Within DFT (r2SCAN), Mo15 Sr1 (Cmmm) (pair in the middle configuration) (remark: doubtful) is found to have a binding energy Eb of the defect pair (negative for attraction) of 0.107 eV.
K8Au2TeCl5 (Cmmm) (far pair) was studied in DFT (PBEsol) (remark: doubtful), where its binding energy Eb of the defect pair (negative for attraction) equals 0.008 eV.
Within hybrid DFT (HSE06), Cu2 Ga2 In1 Mg7 (I2_12_12_1) (well-separated dopants) (remark: doubtful: it includes the strain energy of another functional's geometry) is found to have a binding energy Eb of the defect pair (negative for attraction) of 0.082 eV.
Within HSE12, Bi8 Hf1 In7 (C2) (two solute atoms near each other) (remark: doubtful: it includes the strain energy of another functional's geometry) is found to have a binding energy Eb of the defect pair (negative for attraction) of 0.455 eV.
Within DFT (r2SCAN), N4 Ta1 Ti7 (C2/m) (well-separated dopants) (remark: doubtful) is found to have a binding energy Eb of the defect pair (negative for attraction) of 0.076 eV.
Within BLYP, Al10 Hg2 Nb1 Ta1 Ti2 (Pmm2) (well-separated dopants) (remark: doubtful: it includes the strain energy of another functional's geometry) is found to have a binding energy Eb of the defect pair (negative for attraction) of -0.741 eV.
Within optB88-vdW, Al19 La7 Pt28 Sn2 (P1) (two solute atoms near each other) (remark: doubtful: it includes the strain energy of another functional's geometry) is found to have a binding energy Eb of the defect pair (negative for attraction) of -1.514 eV.
Within DFT (r2SCAN), Ga6Al9As2P10Sb3 (P1) (far pair) (remark: doubtful: the reference from which the result counts may be unsound) is found to have a binding energy Eb of the defect pair (negative for attraction) of 0.023 eV.
As1 Gd6 O8 (P3) (pair in the middle configuration) was studied in PET-OMat-S (machine-learned potential) (remark: doubtful: the cells may differ in a second way, such as a distortion that only some of them made, so their differences needn't come from the stated change), where its binding energy Eb of the defect pair (negative for attraction) equals -2.917 eV.
Al2 Ga9 In13 Se24 (P31m) (pair in the middle configuration) was studied in r2SCAN+D4, where its binding energy Eb of the defect pair (negative for attraction) equals 0.158 eV.
Mo6 P1 S7 Sr1 (R-3) (well-separated dopants) was studied in hybrid DFT (HSE06) (remark: doubtful: it includes the strain energy of another functional's geometry), where its binding energy Eb of the defect pair (negative for attraction) equals -0.066 eV.
Na8 Sb1 Se7 (P-6m2) (two solute atoms near each other) was studied in DFT (PBEsol) (remark: doubtful), where its binding energy Eb of the defect pair (negative for attraction) equals -0.070 eV.
Within MACE-MPA-0 (machine-learned potential), As2 Ga9 In15 Se10 Te12 (Cm) (two solute atoms near each other) (remark: doubtful: it includes the strain energy of another functional's geometry) is found to have a binding energy Eb of the defect pair (negative for attraction) of -0.238 eV.
Within DFT (r2SCAN), Al5 Ca4 Ni1 O13 (P-42c) (pair in the middle configuration) (remark: doubtful: the cell, or its vacuum, may be too small for this result) is found to have a binding energy Eb of the defect pair (negative for attraction) of 0.016 eV.
Within rVV10, Fe4 Mn1 Si7 (C2/m) (well-separated dopants) (remark: doubtful: it includes the strain energy of another functional's geometry) is found to have a binding energy Eb of the defect pair (negative for attraction) of -0.173 eV.
Au5 Pt1 Sb6 Sn6 (P1) (pair in the middle configuration) was studied in DFT (PBEsol) (remark: doubtful: the reference from which the result counts may be unsound), where its binding energy Eb of the defect pair (negative for attraction) equals -0.083 eV.
Within vdW-DF-C09, Ag4 As4 K5 Na2 Sr1 (P1) (pair in the middle configuration) (remark: doubtful: it includes the strain energy of another functional's geometry) is found to have a binding energy Eb of the defect pair (negative for attraction) of -0.011 eV.
As1 Ga7 In1 P7 (Pm) (pair in the middle configuration) was studied in SCAN0 (remark: doubtful: it includes the strain energy of another functional's geometry), where its binding energy Eb of the defect pair (negative for attraction) equals 0.102 eV.
Within DFT (PBEsol), C1 Nb4 O8 Sr2 Ta1 (Imma) (two solute atoms near each other) (remark: doubtful) is found to have a binding energy Eb of the defect pair (negative for attraction) of 1.224 eV.
Br1 O7 Pb4 (Imm2) (two solute atoms near each other) was studied in DFT (PBEsol) (remark: doubtful), where its binding energy Eb of the defect pair (negative for attraction) equals 1.000 eV.
Within r2SCAN+D3(BJ), Br2 Ga21 In3 S12 Te10 (P3) (two solute atoms near each other) (remark: doubtful: it includes the strain energy of another functional's geometry) is found to have a binding energy Eb of the defect pair (negative for attraction) of 0.185 eV.
Within r2SCAN+D3(BJ)+SOC, I1 K4 Sb2 Se7 Y2 (Cm) (well-separated dopants) (remark: doubtful: it includes the strain energy of another functional's geometry) is found to have a binding energy Eb of the defect pair (negative for attraction) of -0.620 eV.
Within PET-OMat-S (machine-learned potential), Al3 Ir14 Pt1 (Cmmm) (pair in the middle configuration) is found to have a binding energy Eb of the defect pair (negative for attraction) of -0.004 eV.
Ag5 P2 Se8 Sn1 (P1) (pair in the middle configuration) was studied in hybrid DFT (HSE06) (remark: doubtful: it includes the strain energy of another functional's geometry), where its binding energy Eb of the defect pair (negative for attraction) equals -0.436 eV.